With B3LYP-D4/C-PCM, we obtain for the fourth transition state in the aqueous cleavage of the Ta-N bond of TaO(OH)2-NHTaO(OH)2 (a cluster model of the oxidised surface of a nitride of Ta) by HO2⁻ (keeping its O-O bond) (3 further explicit waters, etchant at 1 mol/L, a path on which the metal first binds the new group; at this point: Ta-N breaks) a Ta–N distance to the leaving group of 3.202 Å and an abs(ν_imag) of 66 1/cm.
With ωB97X-D3(BJ), we obtain for an intermediate of the gas-phase ligand exchange Ta((CH3)3CN)(N(CH3)2)3 + Al(CH3)2Cl → Ta((CH3)3CN)(N(CH3)2)2Cl + Al(N(CH3)2)(CH3)2 (S = 0, new bonds formed and old bonds not yet broken) a d(Ta–N) for the bond broken by the reaction of 2.19 Å, a Mayer bond order of the reaction's scissile Ta–N bond of 0.59, a d(Al–Cl) for the bond broken by the reaction of 2.26 Å, a Mayer bond order of the reaction's scissile Al–Cl bond of 0.70, a r(Ta–Cl) for the bond made in the reaction of 2.65 Å and a Ta–Cl Mayer BO (bond made in the reaction) of 0.41.
Calculations on the reactant complex of the gas-phase protolysis Ta((CH3)3CN)(N(CH3)2)3 + N2H4 → Ta((CH3)3CN)(N(CH3)2)2(NH2NH) + HN(CH3)2 (singlet spin state) with ωB97X-D3(BJ) yield a d(Ta–N) for the bond broken by the reaction of 2.04 Å, a Mayer bond order of the reaction's scissile Ta–N bond of 0.95, a d(H–N) for the bond broken by the reaction of 1.02 Å, a Mayer bond order of the reaction's scissile H–N bond of 0.98, a r(Ta–N) for the bond made in the reaction of 2.45 Å and a Ta–N Mayer BO (bond made in the reaction) of 0.34.